DFT results

lithium gallate (P41212)
functional: GGA-PBEsol
c33: 153.6 GPa
c44: 45.84 GPa
Poisson's ratio νH in the Hill approximation: 0.305
polycrystalline longitudinal sound velocity: 5.922 km/s
polycrystalline shear wave velocity: 3.137 km/s
elastic-constant Debye temperature TD: 466.6 K
experiment: LiGaO2 (orthorhombic, class 2mm, Pna21): transverse speed of sound = 3500 m/s (piezoelectrically stiffened shear mode v4D)

GaInCu2O4 (P-3m1)
functional: GGA-PBEsol
c33: 414.2 GPa
c44: 22.61 GPa

Lu2InGaO6 (R3)
functional: GGA-PBEsol
c33: 219.0 GPa
c44: 66.42 GPa
Poisson's ratio νH in the Hill approximation: 0.322
polycrystalline longitudinal sound velocity: 5.558 km/s
polycrystalline shear wave velocity: 2.845 km/s
elastic-constant Debye temperature TD: 410.4 K

Al3PAs2 (I-4m2)
functional: PBE+D3(BJ)
c33: 115.5 GPa
c44: 55.64 GPa
Poisson's ratio νH in the Hill approximation: 0.270
empirically predicted hardness HV: 6.429 GPa
polycrystalline longitudinal sound velocity: 6.385 km/s
polycrystalline shear wave velocity: 3.587 km/s